First-principles data

| formula | symmetry | case | theory | calculated Eg [eV] |
|---|---|---|---|---|
| SrZn2O3 | Immm | - | r²SCAN+D3(BJ) | 1.83 |
| K₂CaH₃F | Immm | +1% biaxial strain in the (001) plane | WC | 3.15 |